First-principles data

compound; system; method; remark; ⁶⁷Zn quadrupole coupling C_Q (eQV_zz/h) [MHz]; EFG tensor asymmetry
amorphous InGaZnO4 with a low mass density of 5.24 g cm⁻³; "Zn atom (neighbours O at 1.82, 1.94 and 1.97 Å; nearest metal Ga at 2.67 Å; 1.77 Å from the defect) at an O vacancy (charge +2; the missing O was bonded to 1 Ga and 3 Zn; nearest metals Zn at 1.8 Å, Ga at 2.0 Å, Zn at 2.8 Å, Zn at 2.8 Å and In at 3.5 Å)"; HSE06 on r2SCAN geometries; "such values missed their lab check; a learned potential made the glass; includes a lasting rearrangement of the glass"; 49.7; 0.73